Calculated properties

Task: estimate the TASK on r2SCAN+rVV10 geometries result for a shorted metal-ferroelectric-metal structure of Pca2_1 HfO₂(001) with W(110) as top and bottom electrodes (8 cation planes thick, bcc W strained to fit the film, abrupt single-domain model, polarization counted from cubic fluorite, with 1 O added for each outermost cation at its top interface) (remark: not checked against measurements).
Answer: interface-averaged electron Schottky barrier in the up-polarized state minus that in the down-polarized state -0.54 eV

Q: What does PBEsol on r2SCAN+rVV10 geometries give for a shorted metal-ferroelectric-metal structure of Pca2_1 Hf₀.₅Zr₀.₅O₂(001) with W(110) as top and bottom electrodes (8 cation planes thick, ordered alloy, bcc W strained to fit the film, single domain, polarization counted from cubic fluorite, with Ga in place of all the outermost cations and 1/2 O removed for each outermost cation at its top interface) (remark: not checked against measurements; an interface reacted)?
A: The interface-averaged electron Schottky barrier in the up-polarized state minus that in the down-polarized state is -0.68 eV and the Eup − E_down per unit area is -1.22 J/m².

Task: estimate the TASK on r2SCAN+rVV10 geometries result for an MFM capacitor at 0 V (ferroelectric: Pca21 Hf₀.₅Zr₀.₅O₂ (111), both electrodes: Rh (111)) (6 cation planes thick, ordered alloy, fcc Rh strained to fit the film, abrupt single-domain model, polarization counted from cubic fluorite, with 1 O added for each outermost cation at its top interface) (remark: not checked against measurements).
Answer: interface-averaged electron Schottky barrier in the up-polarized state minus that in the down-polarized state 0.09 eV

Task: estimate the RPBE on r2SCAN+rVV10 geometries result for a short-circuited TiN(111)/Hf₀.₅Zr₀.₅O₂(001)/TiN(111) capacitor with a polar Pca2_1 film and Ti-terminated electrodes (8 cation planes thick, ordered alloy, rock-salt TiN strained to fit the film, abrupt single-domain model, polarization counted from cubic fluorite, with Nb in place of all the outermost cations and 1/2 O added for each outermost cation at its top interface) (remark: not checked against measurements).
Answer: interface-averaged electron Schottky barrier in the up-polarized state minus that in the down-polarized state 0.15 eV and Eup − E_down per unit area -0.42 J/m²

Task: estimate the r2SCAN+rVV10 result for a shorted metal-ferroelectric-metal structure of Pca2_1 Hf₀.₅Zr₀.₅O₂(111) with Ru(0001) as top and bottom electrodes (6 cation planes thick, ordered alloy, hcp Ru strained to fit the film, abrupt single-domain model, polarization counted from cubic fluorite, with Sc in place of all the outermost cations and 1/2 O removed for each outermost cation at its top interface) (remark: not checked against measurements).
Answer: interface-averaged electron Schottky barrier in the up-polarized state minus that in the down-polarized state -0.12 eV, Eup − E_down per unit area -0.13 J/m² and first-order offset voltage applied to the top electrode to make Pup and P_down equally stable 0.19 V

Task: estimate the PBEsol on r2SCAN+rVV10 geometries result for a (001)-oriented ferroelectric PbTiO₃ film (P4mm) sandwiched between short-circuited nickel-terminated NiAl(001) electrodes (16 cation planes thick, ending in TiO₂ below and PbO above, CsCl-type NiAl strained to fit the film, abrupt single-domain model) (remark: not checked against measurements; carriers spilled into the film in r2SCAN+rVV10, so barriers and fields reflect a pinned band edge, not the interface).
Answer: interface-averaged electron Schottky barrier in the up-polarized state minus that in the down-polarized state 0.41 eV

Q: What does PBEsol on r2SCAN+rVV10 geometries give for a short-circuited capacitor of tetragonal P4mm BaTiO₃(001) with VN(001) electrodes (thickness 16 cation planes, terminations TiO₂ (bottom) and BaO (top), VN (rock salt) strained to fit the film, ideal abrupt interfaces, single domain) (remark: not checked against measurements; carriers spilled into the film in r2SCAN+rVV10, so barriers and fields reflect a pinned band edge, not the interface)?
A: The interface-averaged electron Schottky barrier in the up-polarized state minus that in the down-polarized state is 0.14 eV.

Q: What does LDA on r2SCAN+rVV10 geometries give for (0001)-oriented wurtzite Al₀.₆₇Sc₀.₃₃N between shorted (110)-oriented tungsten electrodes (8 cation planes thick, ordered alloy with zigzag chains of the rarer cation, bcc W strained to fit the film, abrupt single-domain model, with 1/3 N added for each outermost cation at its top interface) (remark: not checked against measurements)?
A: The interface-averaged electron Schottky barrier in the up-polarized state minus that in the down-polarized state is -0.07 eV and the Eup − E_down per unit area is -0.69 J/m².